formula	symmetry	case	experiment	method	remark	result
GdRuAl3	Pm-3m	-	-	PBE+U	-	lattice constant a 6.472 Å
monoclinic PdPt₃Si₄	Pm	biaxial ε∥ = +1.5%, (010) plane	-	LDA	-	lattice constant a 5.622 Å; cell parameter along the b axis 3.503 Å; unit-cell parameter c 6.016 Å; density 11.27 g/cm3; mean nearest-neighbor separation 2.424 Å; minimum first-shell distance around Pt 2.415 Å
orthorhombic ordered Hf₁.₅Zr₀.₅N	Amm2	at 15 gigapascals	-	r2SCAN	-	lattice constant a 3.191 Å; cell parameter along the b axis 7.346 Å; unit-cell parameter c 7.425 Å; density 12.49 g/cm3; mean nearest-neighbor separation 2.175 Å; minimum first-shell distance around Zr 2.207 Å
rhombohedral ordered Ga₀.₅Al₁.₅O₃	R3	uniaxially strained by -1% along [0001]	-	PBE	-	lattice constant a 4.882 Å; unit-cell parameter c 13.11 Å; density 4.541 g/cm3; mean nearest-neighbor separation 1.884 Å; minimum first-shell distance around Al 1.877 Å; d_max from Al to its first coordination shell 1.998 Å
Pb4SSe2Te	Pmm2	-4.5% biaxial strain in the (001) plane	-	rev-vdW-DF2	-	lattice constant a 4.198 Å; cell parameter along the b axis 13.43 Å; unit-cell parameter c 4.228 Å; density 7.988 g/cm3; mean nearest-neighbor separation 2.913 Å; minimum first-shell distance around Pb 2.775 Å
trigonal Au₃Bi₂	P-3m1	-	-	PBE	doubtful	lattice constant a 4.572 Å; unit-cell parameter c 6.949 Å
tetragonal BaCrSb₂	I4/mmm	at 6 gigapascals	-	PBE	-	lattice constant a 4.242 Å; unit-cell parameter c 23.92 Å; density 6.680 g/cm3; mean nearest-neighbor separation 2.939 Å; minimum first-shell distance around Sb 2.685 Å; d_max from Sb to its first coordination shell 2.999 Å
Cd6Hg2MgZnTe10	Pm	-2% biaxial strain in the (001) plane	-	PBE	-	lattice constant a 7.891 Å; cell parameter along the b axis 4.560 Å; unit-cell parameter c 19.41 Å; density 5.858 g/cm3; mean nearest-neighbor separation 2.803 Å; minimum first-shell distance around Te 2.689 Å
trigonal S (sulfur)	P3₁21	biaxial ε∥ = +2.25%, (0001) plane	unstrained S (rhombic α, Fddd): density 2.07 g/cm³ (293 K)	PBE+D3(BJ)	-	lattice constant a 4.424 Å; unit-cell parameter c 4.395 Å; density 2.144 g/cm3; mean nearest-neighbor separation 2.075 Å; minimum first-shell distance around S 2.075 Å; d_max from S to its first coordination shell 2.075 Å
monoclinic C₃Ge₅	Cm	biaxial ε∥ = -1.5%, (001) plane	-	PBEsol	-	lattice constant a 10.75 Å; cell parameter along the b axis 3.313 Å; unit-cell parameter c 6.431 Å; density 5.830 g/cm3; mean nearest-neighbor separation 1.892 Å; minimum first-shell distance around Ge 1.975 Å
orthorhombic Ir₃O₈Ta	Cmmm	uniaxially strained by -0.75% along [001]	-	PBE	-	lattice constant a 6.538 Å; cell parameter along the b axis 6.648 Å; unit-cell parameter c 6.243 Å; density 10.84 g/cm3; mean nearest-neighbor separation 1.998 Å; minimum first-shell distance around Ir 1.990 Å
monoclinic SSe₅TiZr₂	Cm	at 4 gigapascals	-	r2SCAN+D3(BJ)	-	lattice constant a 13.15 Å; cell parameter along the b axis 3.624 Å; unit-cell parameter c 8.497 Å; density 5.554 g/cm3; mean nearest-neighbor separation 2.552 Å; minimum first-shell distance around Se 2.550 Å
Nb2WMoSe8	Imm2	-3% biaxial strain in the (010) plane	-	PBE+D3(BJ)	-	lattice constant a 3.249 Å; cell parameter along the b axis 25.56 Å; unit-cell parameter c 5.627 Å; density 7.800 g/cm3; mean nearest-neighbor separation 2.544 Å; minimum first-shell distance around Nb 2.563 Å
orthorhombic ordered Zr₀.₅Ti₀.₅Si	Pmc2₁	-	-	PBEsol	-	lattice constant a 3.700 Å; cell parameter along the b axis 5.139 Å; unit-cell parameter c 6.740 Å; density 5.060 g/cm3; mean nearest-neighbor separation 2.529 Å; minimum first-shell distance around Si 2.420 Å
orthorhombic ordered Sn₀.₇₅Si₀.₂₅O₂	Cmmm	uniaxially strained by +3% along [001]	-	PBE	-	lattice constant a 6.525 Å; cell parameter along the b axis 6.570 Å; unit-cell parameter c 6.416 Å; density 6.185 g/cm3; mean nearest-neighbor separation 1.932 Å; minimum first-shell distance around O 1.835 Å
rhombohedral Mn₃NSn	R-3m	biaxial ε∥ = +0.5%, (0001) plane	-	PBE	-	lattice constant a 5.591 Å; unit-cell parameter c 7.063 Å; density 7.751 g/cm3; mean nearest-neighbor separation 2.157 Å; minimum first-shell distance around Sn 2.796 Å; d_max from Sn to its first coordination shell 2.854 Å
orthorhombic GeO₈SiSn₂	Cmm2	-	-	PBE	-	lattice constant a 6.485 Å; cell parameter along the b axis 6.501 Å; unit-cell parameter c 6.059 Å; density 6.060 g/cm3; mean nearest-neighbor separation 1.890 Å; minimum first-shell distance around Ge 1.911 Å
cubic In₁₂Mn₇Tl₂Zr₉	Fm-3m	-	-	PBE	-	lattice constant a 13.51 Å
La2Ti2O7	Cmc21	-1.2% uniaxial strain along [010]	unstrained La2Ti2O7 (monoclinic layered perovskite, P21): density 5.78 g/cm³ (theoretical density from unit cell)	PBEsol	-	lattice constant a 3.904 Å; cell parameter along the b axis 25.13 Å; unit-cell parameter c 5.544 Å; density 5.929 g/cm3; mean nearest-neighbor separation 1.970 Å; minimum first-shell distance around O 1.786 Å
tetragonal F₇K₂Mn₂Rb	I4/mmm	-	-	PBE	not the ground state	lattice constant a 4.279 Å; unit-cell parameter c 21.91 Å; density 3.365 g/cm3; mean nearest-neighbor separation 2.280 Å; minimum first-shell distance around K 2.616 Å; d_max from K to its first coordination shell 3.032 Å
ScCo4Si	P-6m2	+1.2% biaxial strain in the (0001) plane	-	PBE	-	lattice constant a 4.947 Å; unit-cell parameter c 3.744 Å; density 6.462 g/cm3; mean nearest-neighbor separation 2.438 Å; minimum first-shell distance around Co 2.354 Å; d_max from Co to its first coordination shell 2.474 Å
orthorhombic MnNi	Amm2	uniaxially strained by +3% along [010]	-	PBEsol	-	lattice constant a 3.995 Å; cell parameter along the b axis 2.583 Å; unit-cell parameter c 4.219 Å; density 8.669 g/cm3; mean nearest-neighbor separation 2.467 Å; minimum first-shell distance around Mn 2.467 Å
zinc-blende copper(I) iodide	-	-	a = 6.05 Å (zincblende, 298 K), density 5.62 g/cm³ (288 to 298 K)	PBEsol	-	lattice constant a 5.943 Å; density 6.028 g/cm3; mean nearest-neighbor separation 2.573 Å; minimum first-shell distance around I 2.573 Å; d_max from I to its first coordination shell 2.573 Å
WMo3Te8	Pmm2	+1% biaxial strain in the (010) plane	-	rVV10	-	lattice constant a 3.634 Å; cell parameter along the b axis 14.15 Å; unit-cell parameter c 6.296 Å; density 7.655 g/cm3; mean nearest-neighbor separation 2.772 Å; minimum first-shell distance around Mo 2.772 Å
orthorhombic N₂VW	Imm2	-	-	PBEsol	-	lattice constant a 2.802 Å; cell parameter along the b axis 5.473 Å; unit-cell parameter c 4.832 Å; density 11.77 g/cm3; mean nearest-neighbor separation 2.109 Å; minimum first-shell distance around N 2.107 Å
orthorhombic AsNbPTa	Imm2	biaxial ε∥ = -0.5%, (100) plane	-	PBE	-	lattice constant a 3.389 Å; cell parameter along the b axis 3.415 Å; unit-cell parameter c 11.53 Å; density 9.453 g/cm3; mean nearest-neighbor separation 2.559 Å; minimum first-shell distance around Ta 2.566 Å
tetragonal Al₂FeMn	P4/mmm	-	-	PBE	-	lattice constant a 4.062 Å; unit-cell parameter c 3.019 Å; density 5.490 g/cm3; mean nearest-neighbor separation 2.531 Å
tetragonal H₂MgNi	P4/mmm	biaxial ε∥ = +1%, (001) plane	-	PBEsol	-	lattice constant a 3.285 Å; unit-cell parameter c 3.124 Å; density 4.189 g/cm3; mean nearest-neighbor separation 1.798 Å; minimum first-shell distance around Ni 1.642 Å; d_max from Ni to its first coordination shell 1.642 Å
rhombohedral Mo₄Se₃	R-3m	-	-	PBE+D3(BJ)	-	lattice constant a 3.124 Å; unit-cell parameter c 41.71 Å; density 8.772 g/cm3; mean nearest-neighbor separation 2.521 Å
trigonal BHf₄Mo₂N	P-3m1	-	-	PBE	-	lattice constant a 3.194 Å; unit-cell parameter c 14.53 Å; density 12.03 g/cm3; mean nearest-neighbor separation 2.460 Å
Pb2SSe	P4/nmm	-	-	r2SCAN	-	lattice constant a 4.297 Å; unit-cell parameter c 12.17 Å; density 7.762 g/cm3; mean nearest-neighbor separation 2.991 Å
rhombohedral Al₂GaIn₄P₇	R3m	uniaxially strained by -1% along [0001]	-	PBEsol	-	lattice constant a 4.037 Å; unit-cell parameter c 68.50 Å; density 4.120 g/cm3; mean nearest-neighbor separation 2.418 Å; minimum first-shell distance around Al 2.344 Å; d_max from Al to its first coordination shell 2.428 Å